Calculated properties

Crystal	Symmetry	Theory	Computed least direct gap [eV]	Computed band gap with spin-orbit coupling [eV]
Cu2InAlS4	I-4	HSE	2.07	2.05